TiMo3N4 (P-3m1), -1% biaxial strain in the (0001) plane by SevenNet-l3i5 (machine-learned potential) => energy relative to the unstrained cell 2.769 meV/atom, mean in-plane stress, positive in tension -4.370 GPa
Li2BiH5 (I4/m) by SevenNet-l3i5+D3(BJ) (machine-learned potential) (remark: doubtful: it relaxed to a cell whose proportions differ from the given one's by over 8%; without LO-TO splitting) => top optical phonon 1462 cm⁻¹
GaBP2 (P3m1), -2% uniaxial strain along [0001] by SCAN => energy relative to the unstrained cell 6.589 meV/atom, uniaxial stress, positive in tension -6.505 GPa
AuCu2Sn3 (P-3m1) by LAK => volume 21 Å³ per atom
GdAl3C3 (P63/mmc) by PBE+U => lattice constant a 3.451 Å, lattice constant c 17.46 Å
SnPtS4, isolated sheet, +2% biaxial strain in its plane by PBEsol => electron affinity 5.0 eV
CaSnO3 (R-3) by PBEsol => mean electron mass 0.37 electron masses
Tm2SmNi4Ga4 (Immm) by PBE => volume 17 Å³ per atom